Compound & Symmetry & System & Functional & Result \\
\hline
Y3ZrO6 & R-3 & (21-34) surface, ending in Y over YO2, Y and Zr2O8 & r2SCAN meta-GGA & displacement of surface yttrium atoms away from the middle of the slab -0.21 Å \\
Sr$_{3}$In$_{2}$Ge & Cmcm & (0 2 1)-oriented surface, terminated by Sr over SrGe and In & r2SCAN meta-GGA & displacement of surface strontium atoms away from the middle of the slab -0.21 Å \\
Al$_{2}$Te$_{5}$ & C2/m & (2 0 $\bar{1}$)-oriented surface, terminated by Te over Te and Al & r2SCAN+rVV10 & displacement of surface tellurium atoms away from the middle of the slab -0.02 Å \\
L21 Co$_{2}$ZrAl & - & (1 1 1)-oriented surface, terminated by half a layer of Zr over Co & r2SCAN meta-GGA & displacement of surface zirconium atoms away from the middle of the slab -0.09 Å \\
Na$_{6}$CoSe$_{4}$ & P6$_{3}$mc & (10$\bar{1}$0)-oriented surface, terminated by Na over 2 Na & r2SCAN meta-GGA & displacement of surface sodium atoms away from the middle of the slab -0.30 Å \\
SrAu2 & Imma & (101) surface, ending in 2 Au over Sr & r2SCAN meta-GGA & displacement of surface gold atoms away from the middle of the slab -0.06 Å \\
titanite-type CaSi$_{2}$O$_{5}$ & - & (1 0 $\bar{1}$)-oriented surface, terminated by half a layer of SiO$_{2}$ over O & r2SCAN meta-GGA & displacement of surface silicon atoms away from the middle of the slab -0.39 Å \\
NpSi & Cmcm & (0 0 1)-oriented surface, terminated by Si over 2 Np & r2SCAN meta-GGA & displacement of surface silicon atoms away from the middle of the slab -0.85 Å \\
spinel MgRh$_{2}$O$_{4}$ & - & (1 1 1)-oriented surface, terminated by half a layer of Rh over Mg & r2SCAN meta-GGA & displacement of surface rhodium atoms away from the middle of the slab 0.06 Å \\
MnTi$_{2}$S$_{6}$ & P$\bar{3}$m1 & (0001)-oriented surface, terminated by S over Ti, S, S and Mn & r2SCAN+rVV10 & displacement of surface sulfur atoms away from the middle of the slab 0.00 Å \\
YWN$_{2}$ & Pnma & (1 0 0)-oriented surface, terminated by N over N & r2SCAN meta-GGA & displacement of surface nitrogen atoms away from the middle of the slab -0.11 Å \\
LaYS$_{3}$ & P2$_{1}$/m & (1 0 0)-oriented surface, terminated by S over Y (out of YS), S (out of YS) and LaS & r2SCAN meta-GGA & displacement of surface sulfur atoms away from the middle of the slab -0.27 Å \\
Ba$_{8}$Ni$_{6}$N$_{7}$ & C2/c & (1 1 $\bar{1}$)-oriented surface, terminated by Ni (out of BaNi) over half a layer of Ba, Ba (out of BaNi) and N & r2SCAN meta-GGA & displacement of surface nickel atoms away from the middle of the slab -0.42 Å \\
β-MgSO$_{4}$ & - & (0 2 1)-oriented surface, terminated by 0.5 O (out of MgSO$_{2}$) over half a layer of O, half a layer of O, MgSO$_{1.5}$ (out of MgSO$_{2}$) and O & r2SCAN meta-GGA & displacement of surface oxygen atoms away from the middle of the slab -0.42 Å \\
Ta2NbO7F & Cmmm & (120) surface, ending in O over TaO & r2SCAN meta-GGA & displacement of surface oxygen atoms away from the middle of the slab 0.20 Å \\
α-cristobalite GeO$_{2}$ & P4$_{1}$2$_{1}$2 & (0 0 1)-oriented surface, terminated by O over Ge & r2SCAN meta-GGA & displacement of surface oxygen atoms away from the middle of the slab 0.22 Å \\
MgMo$_{2}$O$_{7}$ & P2$_{1}$/c & (1 0 0)-oriented surface, terminated by O over O and Mo & r2SCAN meta-GGA & displacement of surface oxygen atoms away from the middle of the slab -0.25 Å \\
BaRh$_{2}$Ge$_{2}$ & I4/mmm & (1 0 3)-oriented surface, terminated by Rh over Ge & r2SCAN meta-GGA & displacement of surface rhodium atoms away from the middle of the slab -0.51 Å \\
Sr$_{2}$RhO$_{4}$ & I4/mmm & (1 0 1)-oriented surface, terminated by half a layer of O over Sr & r2SCAN meta-GGA & displacement of surface oxygen atoms away from the middle of the slab -0.04 Å \\
YNi$_{2}$P$_{2}$ & I4/mmm & (0 0 1)-oriented surface, terminated by half a layer of Y over P & r2SCAN meta-GGA & displacement of surface yttrium atoms away from the middle of the slab -0.25 Å \\
orthorhombic Sb$_{2}$S$_{3}$ & - & (1 0 0)-oriented surface, terminated by S over Sb & r2SCAN+rVV10 & displacement of surface sulfur atoms away from the middle of the slab 0.02 Å \\
hexagonal Laves phase MgIr$_{2}$ & - & (0001)-oriented surface, terminated by half a layer of Ir over Mg & r2SCAN meta-GGA & displacement of surface iridium atoms away from the middle of the slab 0.00 Å \\
Na$_{2}$PdO$_{3}$ & C2/m & (1 3 1)-oriented surface, terminated by O over Na$_{2}$PdO & r2SCAN meta-GGA & displacement of surface oxygen atoms away from the middle of the slab -0.06 Å \\
Fe$_{5}$B$_{6}$ & Cmmm & (0 1 0)-oriented surface, terminated by half a layer of Fe over B & r2SCAN meta-GGA & displacement of surface iron atoms away from the middle of the slab -0.33 Å \\
Ti$_{2}$O$_{3}$ & Immm & (1 0 3)-oriented surface, terminated by TiO over O & r2SCAN+U & displacement of surface titanium atoms away from the middle of the slab -0.14 Å; displacement of surface oxygen atoms away from the middle of the slab 0.10 Å \\
Sc$_{4}$AsTe$_{3}$ & Cmmm & (2 0 1)-oriented surface, terminated by Sc over Sc$_{2}$AsTe$_{3}$ & r2SCAN meta-GGA & displacement of surface scandium atoms away from the middle of the slab -0.41 Å \\
Nd$_{3}$Au$_{3}$Bi$_{4}$ & I$\bar{4}$3d & (1 1 0)-oriented surface, terminated by half a layer of Bi over NdAu & r2SCAN+rVV10 & displacement of surface bismuth atoms away from the middle of the slab 0.07 Å \\
CaTi$_{2}$O$_{5}$ & Pbam & (0 1 0)-oriented surface, terminated by half a layer of Ti$_{2}$O$_{2}$ over O & r2SCAN meta-GGA & displacement of surface titanium atoms away from the middle of the slab -0.37 Å; displacement of surface oxygen atoms away from the middle of the slab -0.67 Å \\
C$_{13}$H$_{14}$Cl$_{2}$N$_{2}$Pb & P2$_{1}$/m & (0 0 1)-oriented surface, terminated by 2 H over 2 H and Cl & r2SCAN+rVV10 & displacement of surface hydrogen atoms away from the middle of the slab 0.09 Å \\
EuCuOSe & P4/nmm & (100) surface, ending in EuCuOSe over EuCuOSe & r2SCAN meta-GGA & displacement of surface europium atoms away from the middle of the slab -0.14 Å; displacement of surface copper atoms away from the middle of the slab -0.55 Å; displacement of surface oxygen atoms away from the middle of the slab 0.12 Å; displacement of surface selenium atoms away from the middle of the slab 0.09 Å \\
PrAs & Fm$\bar{3}$m & (1 1 0)-oriented surface, terminated by half a layer of PrAs over PrAs & r2SCAN+rVV10 & displacement of surface praseodymium atoms away from the middle of the slab -0.22 Å; displacement of surface arsenic atoms away from the middle of the slab -0.08 Å \\
ScPtZn & Cmcm & (1 3 0)-oriented surface, terminated by Pt over Sc & r2SCAN meta-GGA & displacement of surface platinum atoms away from the middle of the slab -0.22 Å \\